| formula | symmetry | case | theory | remark | distance from the Si atom to its nearest neighbour, Se (charge +4) [Å] |
|---|---|---|---|---|---|
| MgZnSe2 | #115 | Si at an interstitial site (Si_i), atomically ordered alloy | r2SCAN+rVV10 | the guest may have taken a host atom's site | 2.29 |